DFT results

V$_2$Ir$_3$Zn in P4/mmm
functional: r²SCAN+SOC
ΔH$_f$: -0.48 eV atom⁻¹

pyrite-type PdN$_2$
functional: HSE06
remark: doubtful: it includes the strain energy of another functional's geometry
ΔH$_f$: 0.63 eV atom⁻¹

NbW$_4$S$_{10}$ in Cm
functional: HSE06+D3(BJ)
remark: doubtful: it includes the strain energy of another functional's geometry
ΔH$_f$: -1.05 eV atom⁻¹

Ca$_2$Ir$_2$InSn$_3$ in Cm
functional: r²SCAN+D3(BJ)-ATM
ΔH$_f$: -0.65 eV atom⁻¹

ordered In$_{0.6}$Ga$_{0.4}$P in I-4m2
functional: r2SCAN
ΔH$_f$: -0.40 eV atom⁻¹

W$_2$B$_3$ in Imm2
functional: HSE06
remark: doubtful: it includes the strain energy of another functional's geometry
ΔH$_f$: -0.31 eV atom⁻¹

Y$_3$MoC$_3$ in Cmcm
functional: PET-MAD-S 1.6 (machine-learned potential)
ΔH$_f$: -0.50 eV atom⁻¹

LaCuIrGe$_2$ in I-4m2
functional: HSE06
remark: doubtful: it includes the strain energy of another functional's geometry
ΔH$_f$: -0.68 eV atom⁻¹

MgCuSiO4 in Imma
functional: r2SCAN
ΔH$_f$: -2.26 eV atom⁻¹

TiV$_2$Sn in P4$_2$/mmc
functional: OFR2
remark: doubtful: it includes the strain energy of another functional's geometry
ΔH$_f$: -0.12 eV atom⁻¹

Be$_4$CdTe$_5$ in I-4m2
functional: PBEsol
ΔH$_f$: -0.33 eV atom⁻¹

La$_2$Ir$_5$Ni$_5$ in Pmmm
functional: r²SCAN-L
remark: doubtful: it includes the strain energy of another functional's geometry
ΔH$_f$: -0.45 eV atom⁻¹